Computed values

When KNa2Au3As2 (R-3m, No. 166) is calculated with DFT-r2SCAN, the V/N is 24 Å³ per atom. We ran DFT-HSE06 on the (010) CoPTe surface (P21/c, No. 14) (5.8 Å slab) and found that its ionization potential (IP) is 5.2 eV. We ran DFT-r2SCAN on HfZrMoN3 (P63mc) and found that its D(E) averaged from about 0.4 eV below to about 0.4 eV above EF is 0.459 states/eV per atom. We ran MACE-MPA-0+D3(BJ) (machine-learned potential) on RbCdInIBr5 (P1, No. 1) and found that its incompressibility is 12 GPa. When the (11-20) ordered In0.5Ga1.5NAs surface (R3m, No. 160) (3.6 Å slab) is calculated with DFT-PBEsol, the electron affinity χ is 3.8 eV. We ran DFT-HSE06 on a V_Sb^{0} center (site 4 of 8) in ordered In0.875Al0.125Sb (P1, No. 1) (32-site supercell, all Δμ = 0 relative to the elemental phases) (remark: doubtful: it includes the strain energy of another functional's geometry) and found that its defect formation energy is 3.3 eV. We ran DFT (LDA) on Ca3Ag2F8 (P2/m) (remark: doubtful: it includes the strain energy of another functional's geometry) and found that its formation enthalpy is -3.0 eV atom⁻¹. We ran DFT-r2SCAN on BaMn3As3 (P63/m) (remark: doubtful: it relaxed to a cell whose proportions differ from the given one's by over 8%) and found that its magnetic moment per atom is 1.7 μ_B/atom.